First-principles data

## Mo1 P1 [P6̄m2, hexagonal], hafnium-on-molybdenum substitution (Hf_{Mo})
optB86b-vdW on r2SCAN geometries results
remark: not checked against measurements
defect formation energy of dissolved Hf, chemical potentials fixed by bulk Hf and bulk Mo: -0.64 eV

## bare (110)-oriented molybdenum surface, C atom (bonded to H and 2 C, and to Mo of the surface; C-C 1.43 to 1.47 Å, C-surface Mo 2.49 Å; one of 3 alike) of intact adsorbed SiPh(OMe)3, coverage 0.65 per nm²
PBEsol ΔSCF on r2SCAN+rVV10 geometries results
remark: not checked against measurements
core-level C 1s binding-energy shift (relative to C bonded to H and 2 C in gaseous SiPh(OMe)3, a mean over 3 such atoms, after adding the adsorbate-free surface's work function): -0.69 eV

## Ir1 O2 [P4₂/mnm, tetragonal], vacancy-mediated migration of vanadium, on Ir's site, paired with a vacancy of Ir
RPBE on r2SCAN geometries results
remark: not checked against measurements
impurity–vacancy binding energy (positive if attractive): 0.95 eV

## clean GaAs(001)-β2(2×4), reaction Si2H6(g) → SiH3* + SiH3* (dissociative adsorption) at the two atoms of one dimer (bare As and bare As), the dimer is a top one, 2.55 nm² cell
r2SCAN+rVV10 results
r(Si-As) of the shorter of the two newly formed bonds in the final state: 2.35 angstrom
longer of the two new Si-As bond distances in the product: 2.38 angstrom

## amorphous gallium zinc oxide with an atomic Ga:Zn ratio of 2:1, Ga atom (bonded to 4 O; 3.22 Å from the defect) at an O vacancy (charge +2; the missing O was bonded to 2 Ga and 1 Zn; nearest metals Zn at 1.9 Å, Ga at 2.5 Å, Ga at 2.8 Å, Ga at 2.8 Å and Ga at 3.2 Å)
LAK on r2SCAN geometries results
remark: such values missed their lab check; a learned potential made the glass
⁷¹Ga quadrupolar coupling constant C_Q: 14.8 MHz

## Cl-terminated m-HfO₂(1̄11) (9.2 Cl nm⁻²), ligand transfer Cl* + Ga(CH3)3 → CH3* + GaCl(CH3)2, which hands CH3 to a top Hf atom (originally bonded to 4 O and 3 Cl), 1.31 nm² cell
r2SCAN+rVV10 results
remark: this method missed its lab check on barriers; a far lower form of the product probably exists; a lower path may exist; includes the strain of a crowded layer; the saddle may be that of another motion
reverse activation energy from the adsorbed products: 1.15 eV

## zinc-blende CdTe [F-43m], Ta on Cd's site, net spin 0 μB at charge +3 and 1 μB at charge +2
HISS results
remark: such barriers missed their lab check, and real ones can be far lower
classical electron-capture energy barrier from the crossing of the configuration-coordinate curves, initial charge +3: 1.23 eV
activation barrier for capture of an electron at charge +3, Marcus model: 1.34 eV
classical hole capture barrier at charge +2 from the configuration coordinate diagram: 0.02 eV
hole capture barrier from Marcus theory (initial charge state +2): 0.02 eV

## α-cristobalite SiO₂(101) slab with 4.9 single Si–OH groups per square nanometer of surface, reaction Ge-O-H* + AlMe3 → Ge-O-AlMe2* + CH4 (next cycle's ligand exchange; following O-H* + GeCl4 → O-GeCl3* + HCl and then O-GeCl3* + H2O → O-GeCl2(OH)* + HCl and then O-GeCl2(OH)* + H2O → O-GeCl(OH)2* + HCl and then O-GeCl(OH)2* + H2O → O-Ge(OH)3* + HCl; the grafted Ge is bonded to one O of the surface), 1.63 nm² cell
HSE06-D3(BJ)//r2SCAN+rVV10 with a ωB97M-V cluster correction results
remark: r2SCAN+rVV10 missed its lab check on barriers
ΔE‡ relative to the adsorbed reactants: 0.64 eV
E_TS relative to the separated reactants: -0.56 eV
reverse activation energy relative to the adsorbed products: 1.74 eV

## CH3CHOH adsorbed on Ru(0001) precovered with 1.9 (Cp) per nm², 1.59 nm² cell
rev-vdW-DF2 results
remark: this method missed its lab check on clean surfaces
ΔE_form with CH₄, H₂O and H₂ gases as the energy reference: 1.45 eV

## zincblende SiC, carbon–carbon defect pair (C_{Si}–C_{Si}), 3C polytype, charge +2, Cs symmetry, local vibrational mode: the 2nd highest of 6
r2SCAN meta-GGA results
remark: the structure may be metastable in r2SCAN; may lie within the host's longitudinal optical band
mode kinetic-energy fraction on the defect's C with the larger nearest C-C separation: 0.54
highest proportion of the mode's vibrational kinetic energy localised on any one of the 3 C neighbours 1.53 Å from the C of the defect: 0.17
weight in the mode's kinetic energy distribution (KED) of a single C at 1.53 Å from the defect C, 2nd highest of 3 such atoms: 0.09
3rd largest fractional contribution to the kinetic energy of the mode among the 3 carbon atoms 1.53 Å from the defect's carbon atom: 0.08
angle of the motion from a ⟨111⟩ direction for the defect's C with the longer distance to its nearest C: 20 °

## gas-phase dissociative ionization e⁻ + InBr3(OMe2) → InBr3⁺ + Me2O + 2 e⁻
CCSD(T)//ωB97X-D3(BJ) results
remark: not checked against measurements
thermodynamic threshold (T = 0 K): 11.28 eV

## sapphire (Al₂O₃), hafnium–hafnium defect pair (Hf_{Al}–Hf_{Al}), charge -1, spin 1/2, about Ci symmetry, nucleus: Al with 6 O at 1.85 to 1.99 Å, 3.57 Å from the atom with the most spin, mean of 2 alike
r2SCAN on HSE06 geometries results
remark: the isotropic part lacks core polarization
²⁷Al Fermi contact coupling A_iso: 9.20 MHz
axial part b of the aluminum-27 hyperfine interaction (A∥ = A_iso + 2b): 0.59 MHz